DFT results

| Crystal | Space group | Case | Method | Result |
|---|---|---|---|---|
| MoSi2-type Cr₂Al | - | (110)-plane biaxial strain: +1.6%, cell clamped out of plane | optB88-vdW | density of states within about 0.2 eV of the Fermi energy 0.875 states/eV per atom; mean magnitude of the group velocity on the Fermi surface 2.691 10⁵ m/s; strain energy E_s 8.165 meV/atom; mean in-plane stress (negative in compression) 6.447 GPa |
| CdSc₂O₄ | Fd-3m, No. 227 | - | MACE-MPA-0+D3(BJ) (machine-learned potential) | Voigt–Reuss–Hill shear modulus 50.91 GPa; aggregate Young's modulus Y (VRH) 136.6 GPa; elastic constant C11 182.1 GPa; elastic constant C12 125.0 GPa; elastic constant C44 74.92 GPa; Γ-point frequency of the computational cell's topmost phonon branch 622.4 cm^-1 |